AM05 gives a Sn dopant on a Mn site (Sn$_{\mathrm{Mn}}$) in L12 MnNi$_3$ [Pm$\bar{3}$m] (25% Sn doping) a density of states within about 0.4 eV of the Fermi level of 1.112 states/eV per atom, a spin polarisation near the Fermi level of 1.08 %, a net spin moment of the cell of 14.78 μB and a largest spin moment on one atom of 3.227 μB.

DFT-PBEsol gives the (001) face of orthorhombic BiAsS$_3$ [Pnma] (film 6.5 angstroms in thickness) an ionization energy of 5.5 eV.

hybrid DFT (HSE06) predicts that rhombohedral Tl$_2$InTiCl$_6$ [R$\bar{3}$] (remark: doubtful: the cell's symmetry or starting geometry may have kept it from a lower structure) has a calculated widest gap near the Fermi level of 2.483 eV and a calculated gap between filled and empty levels of 2.483 eV.

PBEsol+DMFT gives a (101) slab of Mn$_2$Co$_4$Ga$_2$C (roughly 8 angstroms thick, using the ordered phase's crystallographic axes) a largest lasting moment of a d shell in the paramagnet of 3.312 μB and a largest instantaneous moment of a d shell of 3.520 μB.

DFT (LDA) predicts that the (110) surface of W2Pt3Pd [Pmm2] (9.0 Å film) has a work function of 5.6 eV.

r²SCAN+rVV10 gives an In dopant on a Mg site (In$_{\mathrm{Mg}}$) in tetragonal MgZr$_3$Ti$_2$ [P4/mmm] (substituted fraction x = 1/4) a density of states within about 0.4 eV of the Fermi level of 1.050 states/eV per atom.

DFT (r2SCAN) gives a Ga dopant on a Si site (Ga$_{\mathrm{Si}}$) in tetragonal LaPd$_2$Al$_4$Si [P4/nmm] (substituted fraction x = 1/4) a lattice constant a of 5.984 Å, a lattice constant c of 8.313 Å, a mean distance from the doped site to its 5 nearest neighbours of 2.635 Å and a change in volume per atom of 0.528 %.

HSE12s gives Co substituting for Pt in A15 Mo3Pt [Pm-3n] (1 in 8) a density of states within about 0.4 eV of the Fermi level of 0.772 states/eV per atom, a spin polarisation near the Fermi level of -1.00 %, a net spin moment of the cell of 3.33 μB and a largest spin moment on one atom of 2.567 μB.

r²SCAN+D3(BJ)-ATM predicts that the (110) surface of TaW2Mo [P4mm] (4.5 Å film) has a calculated band gap of 0.0 eV.

DFT-PBEsol gives a Pb dopant on a Cu site (Pb$_{\mathrm{Cu}}$) in 2H delafossite CuAlO$_2$ (substituted fraction x = 1/8) a calculated widest gap near the Fermi level of 0.557 eV and a calculated gap between filled and empty levels of 0.000 eV.

optB88-vdW gives orthorhombic Ca$_4$Pd$_3$Zn [Pmm2] a density of states within about 0.4 eV of the Fermi level of 0.459 states/eV per atom.

r²SCAN-L gives hexagonal WC [P-6m2] a density of states within about 0.4 eV of the Fermi level of 0.154 states/eV per atom.

DFT-PBEsol predicts that the (010) face of orthorhombic NpPt [Cmcm] (film 20.6 angstroms in thickness) has a surface energy of 1.2 J/m2.

DFT (r2SCAN) predicts that rhombohedral GeSi$_7$C$_7$Sn [R3m] has a density of states within about 0.4 eV of the Fermi level of 0.086 states/eV per atom.

SCAN+rVV10 predicts that monoclinic Sr$_2$SnS$_3$ [C2/c] has a volume of 26 Å³/atom.

DFT (r2SCAN) predicts that Cs substituting for Rb in Rb2KNiF6 [Fm-3m] (1 in 8) has a density of states within about 0.4 eV of the Fermi level of 0.277 states/eV per atom, a spin polarisation near the Fermi level of 99.90 %, a net spin moment of the cell of 4 μB and a largest spin moment on one atom of 0.947 μB.